Calculated properties

ωB97M-V/SMD//B3LYP-D4 with no outer waters predicts that [AsCl$_{2}$(OH)$_{2}$]− in water (seesaw, singlet) has a smallest As–Cl Wiberg bond index (WBI) of 0.30, a maximum As–Cl Wiberg bond index of 0.65 and an As–OH Wiberg bond index of 0.79.